First-principles data

## amorphous InGaZnO4 (cooled at 270 K/ps), In atom (bonded to 5 O; 3.11 Å from the defect) at an O vacancy holding one H (charge +1; as H on metal; the missing O was bonded to 2 In and 1 Ga; nearest metals Ga at 1.9 Å, In at 2.3 Å, In at 2.6 Å, Zn at 2.8 Å and In at 3.1 Å)
DFT (r2SCAN) results
remark: not checked against measurements; a learned potential made the glass; without the cell's charged background, about 0.2 eV higher per unit of positive charge; with the core hole its sign may differ
ΔEB(In 1s, initial state) with respect to the pristine-film In average: 0.46 eV
initial-state In 1s core-level binding energy shift relative to the same atom in the defect-free structure: 0.39 eV